HfPd5In4 (space group P4/mmm), (110) surface, 4.7 Å film; HSE06; density of states within about 0.2 eV of the Fermi level: 0.432 states/eV per atom